compound, symmetry, theory, bulk modulus [GPa]
AgScTeSe, P3m1, r²SCAN+rVV10, 65
triclinic Nb4Ni4O24Sb3Ta, P1, r²SCAN+U, 195
orthorhombic CoIrRe3, Cmcm, DFT-r2SCAN, 349
rhombohedral ScSiTe3, R-3, r²SCAN+rVV10, 26